Computed values

compound	space group	method	remark	magnetic moment per atom [μB/atom]
CrAgTe4	P2/m	HSE	not the ground state	0.50
Ti3RuAg4	P4/mmm	GGA-PBEsol	-	0.06